DFT results

Q: What does AM05 give for orthorhombic CaAlNO (Pmc2₁, #26)?
A: The ⟨ε∞⟩ is 4.246 and the directionally averaged long-wavelength refractive index is 2.061.

Task: estimate the PBEsol result for orthorhombic Cd₂Zn₂S₃Se (Cmm2, #35) ([010] axis strained uniaxially by +1.2%) (remark: doubtful).
Answer: ⟨ε∞⟩ 6.645 and directionally averaged long-wavelength refractive index 2.578